Simulation summary

Formula  Space group  Case  Theory  Remark  Result
YNi2B2  Fddd  +2% uniaxial strain along [001], other dimensions held  PBEsol  -  density of states within about 0.2 eV of the Fermi level 0.597 states/eV per atom; energy relative to the unstrained cell 3.517 meV/atom; uniaxial stress, positive in tension 4.355 GPa
AuSn4InSb4  P2  -1.5% axial strain in the [001] direction  rev-vdW-DF2  doubtful  density of states within about 0.2 eV of the Fermi level 0.485 states/eV per atom
ordered HgSe0.25S0.75  Cmmm  -  r²SCAN  -  density of states within about 0.2 eV of the Fermi level 0.441 states/eV per atom
YbHg2P2  P-3m1  -  HSE06  doubtful  density of states within about 0.2 eV of the Fermi level 0.027 states/eV per atom
ordered In0.75Ga0.25P  R-3m  at p = 6 GPa  TASK  doubtful  density of states within about 0.2 eV of the Fermi level 0.402 states/eV per atom
PdSn3Bi3  I4mm  -  HSE06  -  density of states within about 0.2 eV of the Fermi level 0.574 states/eV per atom
manganese(III) sulfide  R-3c  -  v2-sregTM  -  density of states within about 0.2 eV of the Fermi level 0.477 states/eV per atom; largest spin moment on one atom 2.323 μB
ZrCo5Al2  R-3m  on the lattice of VCo5Al2  HISS  doubtful: the cell isn't fully relaxed  density of states within about 0.2 eV of the Fermi level 0.267 states/eV per atom; spin polarisation near the Fermi level 3.12 %; largest spin moment on one atom 1.903 μB
AgNi2VS4  P-42m  ε_biax = +1% in the (001) plane  PBEsol  doubtful: the average over energy may be far from the value at the Fermi level itself, and can even change the other way  density of states within about 0.2 eV of the Fermi level 0.800 states/eV per atom
Ta4W  I4/m  -  PBEsol  -  density of states within about 0.2 eV of the Fermi level 1.052 states/eV per atom
dimanganese boride  I4/mcm  -3% axial strain in the [100] direction  WC  -  density of states within about 0.2 eV of the Fermi level 0.842 states/eV per atom
NdBiTe  P4/nmm  -  PBEsol  doubtful: the run may have ended in a false, metastable or unconverged electronic or spin state  density of states within about 0.2 eV of the Fermi level 5.189 states/eV per atom; spin polarisation near the Fermi level 95.19 %
TlBi2  P6/mmm  -  PBEsol  -  density of states within about 0.2 eV of the Fermi level 0.468 states/eV per atom; mean Fermi velocity 10.76 10⁵ m/s
SrCo2O3  Cmmm  -  r2SCAN+SOC  -  density of states within about 0.2 eV of the Fermi level 0.436 states/eV per atom; largest orbital moment on one atom, in size 0.073 μB
SrTaO3  I4/mcm  -  optB86b-vdW  -  density of states within about 0.2 eV of the Fermi level 0.237 states/eV per atom
Ta3WB3  R3m  +2.25% uniaxial strain along [0001], other dimensions held  PBEsol  -  density of states within about 0.2 eV of the Fermi level 0.433 states/eV per atom; energy relative to the unstrained cell 7.710 meV/atom; uniaxial stress, positive in tension 8.657 GPa
UIr2Ge2  I4/mmm  ε_biax = +3% in the (001) plane  LDA  not the ground state  density of states within about 0.2 eV of the Fermi level 2.264 states/eV per atom; spin polarisation near the Fermi level 73.87 %; largest spin moment on one atom 1.918 μB
TiNi2Ga  P4/mmm  ε_biax = -0.8% in the (001) plane  optB86b-vdW  -  density of states within about 0.2 eV of the Fermi level 0.817 states/eV per atom; mean Fermi velocity 2.819 10⁵ m/s
AlMoN2  Pmma  lattice parameters set to VMoN2 values  LDA  -  density of states within about 0.2 eV of the Fermi level 0.394 states/eV per atom
W2VS5Te  P3m1  -  HSE06+D3(BJ)  -  density of states within about 0.2 eV of the Fermi level 0.047 states/eV per atom; spin polarisation near the Fermi level 52.86 %; largest spin moment on one atom 1.102 μB
AsTe  Fm-3m  under +2.4% shear between [001] and [110]  SCAN  -  density of states within about 0.2 eV of the Fermi level 0.482 states/eV per atom; mean Fermi velocity 16.23 10⁵ m/s
CoNi3Cu4  I4/mmm  at p = 15 GPa  GAM  -  density of states within about 0.2 eV of the Fermi level 1.219 states/eV per atom; spin polarisation near the Fermi level -65.67 %; largest spin moment on one atom 1.776 μB
Zr2TiWSi4  Pm  ε_biax = +1.5% in the (001) plane  SCAN  -  density of states within about 0.2 eV of the Fermi level 0.510 states/eV per atom
ordered Hf0.75Zr0.25Cu  P4/mmm  -  PBEsol  -  density of states within about 0.2 eV of the Fermi level 1.322 states/eV per atom; spin polarisation near the Fermi level 2.74 %
CoNiAgCu  Pmm2  -  HSE06  -  density of states within about 0.2 eV of the Fermi level 0.308 states/eV per atom; spin polarisation near the Fermi level -33.99 %; largest spin moment on one atom 2.186 μB
ordered Pd2In0.5Ga2.5  Cm  under +4.5% shear between [010] and [100]  r²SCAN  -  density of states within about 0.2 eV of the Fermi level 0.262 states/eV per atom; energy relative to the unstrained cell 4.554 meV/atom; shear stress 1.941 GPa
ordered SrPt2Sn0.5Ge0.5Si  P-4m2  at p = 8 GPa  PBEsol  -  density of states within about 0.2 eV of the Fermi level 0.408 states/eV per atom
Pb2CaNP  P4/mmm  on the lattice of Pb2CaNAs  PBEsol  -  density of states within about 0.2 eV of the Fermi level 0.384 states/eV per atom
ScTaAu8  P4/m  -  MGGAC  -  density of states within about 0.2 eV of the Fermi level 0.305 states/eV per atom
MnGa2Al6  P-62m  +1% axial strain in the [0001] direction  HSE06  -  density of states within about 0.2 eV of the Fermi level 0.252 states/eV per atom; energy relative to the unstrained cell 0.693 meV/atom; uniaxial stress, positive in tension 1.236 GPa
BaAu  Pnma  +1.5% uniaxial strain along [010]  PBEsol+D3(BJ)  -  density of states within about 0.2 eV of the Fermi level 0.635 states/eV per atom
ScIr2In  Fm-3m  -  r²SCAN  -  density of states within about 0.2 eV of the Fermi level 0.179 states/eV per atom; mean Fermi velocity 4.356 10⁵ m/s